{"formula": "Na₃AlP₂", "sg": "Ibam, No. 72", "xc": "r²SCAN", "phonon free energy at 50 K [meV atom⁻¹]": 37, "phonon free energy at 100 K [meV atom⁻¹]": 34, "phonon free energy at 200 K [meV atom⁻¹]": 17, "phonon free energy at 298 K [meV atom⁻¹]": -9, "phonon free energy at 600 K [meV atom⁻¹]": -133, "phonon free energy at 1000 K [meV atom⁻¹]": -355}